Simulation summary

Task: estimate the rVV10 result for the neutral F interstitial (F_i) in Mo3WSe4Te4 in Imm2, orthorhombic (24-atom cell).
Answer: displacement d_max of the most displaced host atom 0.577 Å

Q: What does PET-OMat-S (machine-learned potential) give for TaVCa2O6 in P4/mmm, tetragonal?
A: The atomic volume is 12.5 Å³/atom.

Q: What does PBE give for the (10-10) facet of alpha-sodium disulfide in P-62m, hexagonal (4.4 Å film)?
A: The VBM depth below vacuum is 3.51 eV.

Task: estimate the PET-MAD-S 1.6 (machine-learned potential) result for TiVSi4 in C2/m, monoclinic.
Answer: ΔH_f -0.43 eV atom⁻¹